Calculated properties

[RPBE on rescaled r²SCAN geometries (VASP)] elemental silver (Fm-3m, No. 225), Cd_Ag at the (111) CTB (remark: not checked against measurements): segregation energy (on the site nearest the fault plane, negative if bound) = -0.009 eV
[r2SCAN] In replacing P near the interface of Al2O3 on In-terminated InP(001), 7.8 Å into the InP from interface 2, the lower cation-terminated (001) face of InP against Al2O3, at a site bonded to 4 In (remark: one site in one model; includes a wider rearrangement of the stack; the same calculation in HSE06 missed its lab check): effective correlation energy U (charge +2) = 0.37 eV
[PBEsol ΔSCF on r²SCAN+rVV10 geometries] (101) face of alpha-cristobalite SiO2 carrying 4.9 hydroxyls per square nanometre as single silanols, Cl atom (in C2H7Cl2HfN2; bonded to Hf; accepting an H bond from O; one of 2 alike) of the adsorbed product of the step O-HfCl3* + Me2NNH2 → O-HfCl2(NHNMe2)* + HCl (earlier: HfCl4 binds at O-H and loses Cl as HCl), adsorbed at an areal density of 0.61/nm² (remark: its lab check passed, but had no case like this; the product may have lower forms): core-level Cl 2p3/2 binding energy (from the vacuum level of the adsorbate-free surface, calibrated to one measured line) = 204.62 eV
[RPBE//rev-vdW-DF2] the reaction SiH3CH3* → CH3* + SiH3* on Co/Si-terminated CoSi(100) precovered with 1.9 (EtCp) per nm², 1.56 nm² cell (remark: not checked against measurements; it may split as it lands): reaction energy (each species adsorbed separately) = -0.04 eV
[r2SCAN] zirconium mononitride (Fm-3m, No. 225), stretched along [111] with all other stress components relaxed to a constant 8 GPa hydrostatic pressure, stress and strain in excess of their hydrostatic values: lowest phonon frequency (over a small supercell's wavevectors without the translations, negative if imaginary, at 15% tensile strain) = 2.99 THz, lowest phonon frequency (over a small supercell's wavevectors without the translations, negative if imaginary, at 20% tensile strain) = 1.47 THz
[LAK on r²SCAN geometries] In-Zn-O in the amorphous phase (In:Zn at. ratio 1:5), O atom (bonded to 3 In and 1 Zn; 3.54 Å from the defect) at interstitial H (charge +1; as a hydroxyl; nearest metals Zn at 2.4 Å, Zn at 2.5 Å, Zn at 2.5 Å, Zn at 2.6 Å and In at 2.7 Å) (remark: such values missed their lab check; a learned potential made the glass): quadrupole coupling C_Q of ¹⁷O = 2.48 MHz
[r²SCAN-D4//ωB97X-D3(BJ)] the gas-phase dissociative electron attachment e⁻ + MnCp(CO)2(NCMe) → MnCp(CO)2⁻ + MeCN, NCMe: acetonitrile (remark: not checked against measurements; the double hybrid and the other functionals disagree): thermochemical threshold energy at 0 K = -0.21 eV
[r²SCAN ΔSCF] cadmium telluride, In–Na defect pair (In_Cd–Na_Cd), charge 0, atom: Te with 1 In at 2.78 Å, 2 Cd at 2.85 Å and 1 Na at 2.98 Å, 2.8 Å from the defect (remark: such values missed their lab check, which had only other elements): core-level Te 3d binding-energy shift (relative to the perfect crystal) = -0.01 eV, initial-state part of the Te 3d shift (relative to the perfect crystal) = -0.07 eV, final-state (screening) part of the Te 3d shift (relative to the perfect crystal) = 0.06 eV
[PBEsol] bare Ru(0001) surface, band of the W-F stretch of F bonded to Ru and W (the higher in wavenumber of 2 such; one mode per cell) at the reacting site before the step WF5* → WF4* + F* (earlier: WF6 dissociates at its bond to F), cell area 1.0 nm²: mean length of the stretching bonds = 2.024 Å
[r2SCAN] tantalum disilicide (P6_222, No. 180), unsupported Ø 0.97 nm nanowire with [10-10] axial orientation, made, periodic Ta14Si28 cell of 42 atoms, current parallel to the wire, at 300 K (remark: not checked against measurements; partly reconstructed from the ideal cut): ballistic conductance = 3.06 G₀, ballistic conductance per cross-sectional area = 0.324 ×10¹⁵ S/m², ratio to the bulk's ballistic conductance per area = 0.911, ratio to the bulk's conductivity (at the same constant relaxation time) = 0.491
[binary-encounter-Bethe (BEB) theory on G0W0 levels//ωB97X-D3(BJ)] gaseous SiN, name: silicon mononitride (remark: not checked against measurements): electron energy at the peak of the ionization cross section = 64 eV
[HSE06 (partly with r²SCAN force constants) + T-matrix] bixbyite indium(III) oxide, substitutional Na impurity at the In site, C2 site of the In sublattice, net charge -2 (remark: not checked against measurements; the defect's scattering is probably a little low; a charged defect's resonance can depend on the cell's size; the change in the bonds probably reaches beyond the atoms calculated): lowest resonant phonon-scattering frequency (sharp or broad, from the scattering phase shifts) = 4.8 THz
[r²SCAN+rVV10] Si2Cl6 adsorbed on hydroxylated monoclinic HfO2(-111), with 2.3 terminal OH, 2.3 bridging OH and 2.3 H2O per nm², coverage 0.76 per nm², intact (remark: at best metastable, as a reacted form is lower in r2SCAN+rVV10; a bond of the surface opens): deformation energy of the surface = 2.78 eV, deformation energy of the adsorbate = 3.78 eV, interaction energy of the deformed adsorbate and surface = -8.33 eV, nonlocal dispersion term of the adsorption energy = -0.75 eV
[r²SCAN+rVV10//rev-vdW-DF2] Sc(MeCp)3 adsorbed on Al/Sc-terminated Al3Sc(111) precovered with 6.9 CH3 per nm², surface cell area 2.03 nm² (remark: the same calculation in rev-vdW-DF2 missed its lab check on clean surfaces; it binds differently on the clean surface): change in adsorption energy from the clean surface (positive if weaker) = 1.01 eV
[r2SCAN] cubic diamond (carbon), Mg–O defect pair (Mg_C–O_C), charge state 0, C1 symmetry, close to Cs (remark: the ground state's spin is unsure): mean distance from O to 2 C neighbours (for the defect's O) = 1.425 Å, net spin moment = 2 μB
[r²SCAN on HSE06 geometries] HZO (Pc, No. 7), C–Ta defect pair (C_O–Ta_Hf), polar orthorhombic phase, Hf and Zr in alternate (001) planes, charge 0, spin 1/2, on the O site with 2 Hf and 1 Zr at a mean 2.11 Å, about C1 symmetry, nucleus: O with 2 Hf at 2.05 to 2.15 Å and 1 Zr at 2.14 Å, 2.72 Å from the atom with the most spin (remark: this charge is never the stable one; in a test radical the isotropic part was over 25% off the all-electron value): isotropic ¹⁷O hyperfine coupling a = -19.3 MHz, axial ¹⁷O hyperfine coupling b (A∥ = a + 2b) = -6.63 MHz
[r2SCAN] amorphous In-Ga-Zn oxide (In:Ga:Zn = 5:1:3), Ga atom (bonded to 4 O; to 5 O without the defect; 3.77 Å from the defect) at two interstitial H from a split H2 (charge 0; as one H on metal and a hydroxyl; the metals nearest to either H are Zn at 1.7 Å, Zn at 2.0 Å, In at 2.5 Å, In at 2.6 Å and In at 2.6 Å) (remark: not checked against measurements; a learned potential made the glass; with the core hole its sign may differ): initial-state Ga 1s binding-energy shift (relative to its element's mean in the defect-free film) = 0.00 eV, initial-state Ga 1s binding-energy shift (relative to the same atom without the defect) = 0.09 eV
[LDA] polar o-HfO2 with 6.25% of the cations replaced by K and 4.69% of the O sites left vacant as compensation, unstressed, disorder represented by a single Hf30K2O61 quasirandom cell (remark: not checked against measurements; the polar phase is strongly distorted): calculated band gap (counting any defect levels) = 3.79 eV
[one-shot HSE06 on r²SCAN+rVV10 orbitals and geometries] free-standing Al2O3(001) (θ parent phase, C2/m, thickness of 6 cation layers), hkl for a 11.8 × 2.9 × 5.6 Å cell, 2×1 in-plane cell, +3 HF per face per 34 Å² (remark: not checked against measurements; some molecules are loosely bound and turn easily; sensitive to the arrangement of H): change in ionisation energy from the bare film (from the bulk band edge, mean of both faces) = -1.62 eV
[PBEsol] Si(100)-(2×1), with one H on each dimer atom, band of the umbrella of CH3 bonded to O (2 modes per cell) at the reacting site after the step Si-H* + SiPh(OMe)3 → Si-SiPh(OMe)2* + MeOH, 1.2 nm² cell (remark: not checked against measurements; the product may have lower forms): infrared intensity (per cell, field normal to the surface) = 0.6 km/mol
[optB88-vdW//rev-vdW-DF2] HCl* on NiSi2(111) (Si-terminated) with 15.6 Ni per nm² pre-adsorbed, surface cell area 1.15 nm² (remark: the same calculation in rev-vdW-DF2 missed its lab check on clean surfaces; it binds differently on the clean surface): change in adsorption energy from the clean surface (positive if weaker) = -0.18 eV
[r2SCAN] Ni-Al compound Ni2Al3 (P-3m1, No. 164), B interstitial, lowest-energy site, B kicks out Ni and occupies its site, B coordinated by 8 Al and 3 Ni, host Ni displaced off-lattice: Bader charge of B = -2.16 e, Bader volume of B = 19.1 Å³
[HSE06] C-type scandia, migration of the W interstitial, path: the lowest for long-range travel, charge +2 (remark: the supercell may bias an open shell's anisotropy; not checked against measurements): lowest principal value of the saddle's elastic dipole less the ground state's orientation average (positive if it expands the crystal) = -14.3 eV, middle principal value of the saddle's elastic dipole less the ground state's orientation average (positive if it expands the crystal) = 0.8 eV, highest principal value of the saddle's elastic dipole less the ground state's orientation average (positive if it expands the crystal) = 7.7 eV
[binary-encounter-Bethe (BEB) theory on G0W0 levels//ωB97X-D3(BJ)] gaseous SiH2(C2H4), name: (ethylene)dihydridosilicon (remark: not checked against measurements): electron-impact ionization rate coefficient (Maxwellian electrons, kT = 2 eV) = 3.2e-16 m³/s, electron-impact ionization rate coefficient (Maxwellian electrons, kT = 3 eV) = 2.5e-15 m³/s, electron-impact ionization rate coefficient (Maxwellian electrons, kT = 5 eV) = 1.5e-14 m³/s, electron-impact ionization rate coefficient (Maxwellian electrons, kT = 10 eV) = 7.6e-14 m³/s
[binary-encounter-Bethe (BEB) theory on G0W0 levels//ωB97X-D3(BJ)] gaseous MoCl3(OEt), name: trichloro(ethoxo)molybdenum (remark: not checked against measurements): total electron-impact ionization cross section at 10 eV = 0.185 Å², total electron-impact ionization cross section at 12 eV = 0.603 Å², total electron-impact ionization cross section at 15 eV = 3.20 Å², total electron-impact ionization cross section at 20 eV = 8.43 Å², total electron-impact ionization cross section at 30 eV = 15.6 Å², total electron-impact ionization cross section at 50 eV = 21.3 Å²
[PBEsol ΔSCF on r²SCAN+rVV10 geometries] 4H-SiC slab with a bare (11-20) face, C atom (in CH3In; bonded to 3 H and In) of reacted InMe3 (split into CH3In (on C and Si), CH3 (on Si) and CH3 (on C)), adsorbed at an areal density of 0.93/nm² (remark: its lab check passed, but had no case like this; other products may be lower): core-level C 1s binding energy (from the vacuum level of the adsorbate-free surface, calibrated to one measured line) = 288.94 eV, core-level C 1s binding-energy shift (relative to the substrate's own line) = 0.83 eV
[r²SCAN+rVV10] hydroxylated hexagonal La2O3(0001) with 10.0 × 10¹⁴ OH per cm², band of the bend of OH bonded to Hf and two La (the 4th highest in wavenumber of 4 such; one mode per cell) at the reacting site after the step O-HfCl3* + H2O → O-HfCl2(OH)* + HCl (earlier: HfCl4 binds at O-H and loses Cl as HCl), cell area 1.2 nm² (remark: not checked against measurements; one of several forms of this termination; the product may have lower forms; less sure, as it couples to atoms that were held): infrared intensity (per cell, field normal to the surface) = 4.9 km/mol
[r²SCAN ΔSCF on r²SCAN+rVV10 geometries] clean wurtzite ZnO(10-10), C atom (in C2H5S; bonded to 2 H, C and S) of reacted EtSH (split into C2H5S (on Zn) and H (on O)), adsorbed at an areal density of 0.75/nm² (remark: its lab check passed, but had no case like this; other products may be lower): core-level C 1s binding energy (from the vacuum level of the adsorbate-free surface, calibrated to one measured line) = 290.28 eV
[r²SCAN with a full core hole] amorphous In-Ga oxide (In:Ga = 3:1), O atom (neighbours Ga at 1.85 Å (which has 5 O), In at 2.05 Å (5 O), In at 2.12 Å (5 O); 2.39 Å from the defect) at an O vacancy (charge +2; the missing O was bonded to 3 In and 1 Ga; nearest metals In at 2.2 Å, Ga at 2.2 Å, In at 2.3 Å, In at 2.5 Å and In at 3.3 Å), 1 eV broadening, energy scale calibrated to ZnO's measured peak (remark: not checked against measurements; a learned potential made the glass; the structure isn't a minimum in HSE06): peak cross-section of the O K-edge absorption (1st of 5 peaks) = 0.87 Mb, peak cross-section of the O K-edge absorption (2nd of 5 peaks) = 0.68 Mb, peak cross-section of the O K-edge absorption (3rd of 5 peaks) = 0.60 Mb, peak cross-section of the O K-edge absorption (4th of 5 peaks) = 0.58 Mb, peak cross-section of the O K-edge absorption (5th of 5 peaks) = 0.56 Mb
[HSE06] C-type yttria, substitutional Bi impurity at the Y site, most stable geometry for each charge state (remark: its two charges lie on unlike sites or axes; not checked against measurements): transition level above the valence band top at a hydrostatic volume change of -1.5% (0/-2) = 4.734 eV, transition level above the valence band top at a hydrostatic volume change of +1.5% (0/-2) = 4.573 eV, transition level above the valence band top at -2% biaxial strain in the (001) plane in the most favourable orientation (0/-2) = 4.726 eV, transition level above the valence band top at +2% biaxial strain in the (001) plane in the most favourable orientation (0/-2) = 4.475 eV, transition level above the valence band top at -1% strain under uniaxial stress along [110] in the most favourable orientation (0/-2) = 4.661 eV, transition level above the valence band top at +1% strain under uniaxial stress along [110] in the most favourable orientation (0/-2) = 4.616 eV
[HSE06 on r²SCAN+rVV10 geometries] bilayer of GaSe-type In2SSe (S-In-In-Se from the bottom) in AbbA CaaC stacking, bottom-up stacking notation, uppercase anions (remark: not checked against measurements): valence band maximum relative to the vacuum above (at 0.19 of the way from Γ to K) = -6.243 eV, share of the valence band maximum on layer 1 from the bottom = 59 %, share of the valence band maximum on layer 2 from the bottom = 41 %, conduction band minimum relative to the vacuum above (at Γ) = -4.200 eV, share of the conduction band minimum on layer 1 from the bottom = 38 %, share of the conduction band minimum on layer 2 from the bottom = 62 %
[r2SCAN] copper (Fm-3m, No. 225), (100) cleavage through a layer of substitutional Ga on Cu sites, gallium sheet concentration 3.92/nm², equivalent to 1 in every 4 primitive planar cells, neutral supercell, to be split at an interlayer distance of 1.79 Å, Ga in the still intact crystal: Bader charge of Ga = 0.28 e, shortest Ga-Cu distance = 2.527 Å